First-principles data

SrCa8Pd6 (space group R-3), neutral Sr interstitial, 30-atom cell
functional: SCAN
DOS within ~0.4 eV of E_F: 0.422 states/eV per atom

Ti₂HfCr₃N₆ (space group P3m1), Mn(Cr) center (site 1 of 3), 1 in 12
functional: DFT (PBEsol)
DOS within ~0.4 eV of E_F: 0.476 states/eV per atom
electron spin polarization in an energy window around E_F: 15.51 %
total spin magnetic moment of the cell: 25.04 μ_B
maximum spin magnetic moment on a single atom: 2.147 μ_B

Zr₄Sb₂AsP (112̄0) (space group P3̄m1), 3.8 Å film
functional: vdW-DF-C09
workfunction: 4.5 eV

NiNbZrP (space group P2₁/m)
functional: HSE06 hybrid DFT
DOS within ~0.2 eV of E_F: 0.570 states/eV per atom

SnCo₂Zr₂ (100) (space group Cmmm), 3.9 Å film
functional: HSE06 hybrid DFT
remark: doubtful: it includes the strain energy of another functional's geometry
γ_surf: 1.9 J/m2

GaCuLaCa, (110)-oriented film, about 10 Å thick, with Sr for the outermost Ca
functional: DFT (PBEsol)
mean nearest-neighbour distance: 2.932 Å
distance between the outermost atomic planes: 8.731 Å
distance from a substituted site to the nearest host atom in the film: 3.149 Å

ZnGeN2 (space group I-42d), (110) surface, 9.6 Å film
functional: SOGGA
E_vac − E_VBM: 5.7 eV

SnTiSe₂Te₂ (space group P2/m), neutral Snᵢ center, 24-atom cell, from the pure elements
functional: HSE06+D3(BJ)
remark: doubtful: it includes the strain energy of another functional's geometry
defect formation enthalpy ΔH_f: -0.5 eV

AlCu₂Ag (100) (space group Pmmn), 12.9 Å film
functional: HISS
remark: doubtful: it includes the strain energy of another functional's geometry
γ_surf: 1.3 J/m2

InZn₂LaMg (100) (space group I4̄m2), 8.8 Å film
functional: MS0
remark: doubtful
DOS within ~0.2 eV of E_F: 0.593 states/eV per atom

ZnCd₂Mg₂S₅ (010) (space group Cm), 8.0 Å film
functional: PBEsol+D3
EA: 3.5 eV

La₂BaSe₃ (space group P3̄m1)
functional: r2SCAN meta-GGA
length of lattice vector a: 4.406 Å
cell length c: 10.97 Å

TaNb7P8 (space group Cmm2), neutral Nb vacancy (site 1 of 4), 32-atom cell
functional: DFT (PBEsol)
DOS within ~0.4 eV of E_F: 0.420 states/eV per atom

Ba2In3Bi2, (100) film, about 12 Å thick (on the ordered crystal's own axes), with Sb for the outermost Bi
functional: HSE06 hybrid DFT
remark: doubtful: this k-mesh is coarse for a metal
workfunction: 3.4 eV

Ge2Si5C (space group Cm), (010) surface, 3.7 Å film
functional: HSEsol
remark: doubtful: it includes the strain energy of another functional's geometry
γ_surf: 1.1 J/m2

ZrMoGe (space group Pnma)
functional: PET-MAD-S 1.6 (machine-learned potential)
heat of formation: -0.7 eV atom⁻¹